First-principles data

YZnGa [P63mc, no. 186], P = 12 GPa / MS-B86bl / cell volume per atom 18 A^3/atom
MgZn3O4 [Cmmm, no. 65], under uniaxial strain of -0.8% in the [100] direction / PBEsol / cell volume per atom 10 A^3/atom
InAl4PAs4 [Imm2] / GFN1-xTB (tight binding) / cell volume per atom 23 A^3/atom
AuIrO2 [P63/mmc] / LAK / cell volume per atom 14 A^3/atom
ZrSn2 [Fddd, no. 70] / r2SCAN / cell volume per atom 23 A^3/atom
YHfPt4Zn2 [P-6m2, no. 187] / PBEsol / cell volume per atom 17 A^3/atom
LuAl2Si2 [P-3m1, no. 164], (0001) in-plane biaxial strain of +1.6% / PET-OMat-S (machine-learned potential) / cell volume per atom 20 A^3/atom
Ba2AlTaO6 [Fm-3m, no. 225] / r2SCAN+D3(BJ)-ATM / cell volume per atom 13 A^3/atom